DFT results

layered hexagonal (held flat) GaN with Be on 12.5% of the cation sites and Sn on 12.5% of the cation sites, stress-free, one quasi-random Ga36Be6Sn6N48 cell
functional: HSE06 on r2SCAN+rVV10 geometries
remark: not checked against measurements
VBM position with the wurtzite VBM as zero, anion-aligned: 0.75 eV
ΔCBM vs. wurtzite, anion alignment: 0.09 eV